formula  space group  system  theory  remark  result
As2Te2Se  #11  -  MS1  -  energy of formation 0.02 eV/atom
AuCuGa2O4  P-6m2  on the lattice of AgCuGa2O4  hybrid DFT (HSE06)  -  theoretical smallest direct gap 2.952 eV
InZn  I41/amd  -  DFT (r2SCAN)  -  density of states within about 0.2 eV of the Fermi level 0.330 states/eV per atom; mean Fermi velocity 16.17 10⁵ m/s; Drude plasma energy (mean over directions) 11.35 eV; Drude plasma energy (in the basal plane) 10.87 eV; Drude plasma energy (along c) 12.26 eV; resistivity times mean free path, ρλ (mean over directions) 6.514 10⁻¹⁶ Ω m²
Au2SiS3  Cmc21  on the lattice of Ag2SiS3  hybrid DFT (HSE06)  -  theoretical smallest direct gap 2.336 eV
Zn3LaAl8  P3m1  on the lattice of Mg3LaAl8  DFT (LDA)  -  density of states within about 0.4 eV of the Fermi level 0.469 states/eV per atom
GaZnAu2La  #119  -  DFT (r2SCAN)  -  resistivity times mean free path, ρλ (along c) 20.24 10⁻¹⁶ Ω m²
BaSrLaNbO6  Cm  -  r2SCAN+D3(BJ)-ATM  doubtful  mean electron mass 1.09 m_e
ordered Sn0.2Si0.3Ge0.5  #160  under +1.5% shear between [0001] and [1-100]  DFT (r2SCAN)  -  energy relative to the unstrained cell 0.723 meV/atom; shear stress 0.641 GPa
HgPtTi  #129  under +3.6% shear between [100] and [001]  MACE-MPA-0 (machine-learned potential)  -  energy relative to the unstrained cell 2.923 meV/atom; shear stress 1.424 GPa
CsZnP  P63/mmc  -  DFT (r2SCAN)  without LO-TO splitting  top optical phonon 309 cm-1
potassium hexafluorotantalate  #166  -  DFT (r2SCAN)  -  mean electron mass 6.20 m_e
Rb2SeBr4  #139  -  DFT (LDA)  -  hole mass (harmonic mean over directions) 4.846 m_e
cubic gallium antimonide  -  under +4.5% shear between [110] and [001]  vdW-DF2  -  lowest optical phonon at the zone centre (negative if imaginary) 179.6 cm⁻¹
IrCdRbBr5Cl  #1  -  DFT (r2SCAN)  -  volume 33.9 Å³/atom
CuPdV3  #107  -  DFT-PBEsol  -  lowest optical phonon at the zone centre (negative if imaginary) 136.1 cm⁻¹; resistivity from phonons at 300 K (in the basal plane) 32.04 μΩ cm; resistivity from phonons at 300 K (along c) 61.76 μΩ cm; electron-phonon coupling constant λ 0.443; electrons' mean free path at 300 K 3.938 nm
Au4RbCs5I2  #12  -  DFT-PBEsol  -  shear modulus (Hill average) 4.44 GPa; Young's modulus (Hill average) 11.58 GPa; highest zone-centre vibration of the computed cell 91.03 cm⁻¹; energy of mixing from Cs3Au2I and Rb3Au2I in the Immm structure -0.413 meV/atom; Poisson's ratio (Hill average) 0.304; longitudinal speed of sound in a polycrystal 1.744 km/s